Calculated properties

crystal, symmetry, method, E_f [eV per atom]
LaCo2In2B, P4/mmm, DFT-PBEsol, -0.24